Calculated properties

## Mo3TaSe8 (Pmm2, orthorhombic)
rev-vdW-DF2 results
energy of formation: -0.7 eV/atom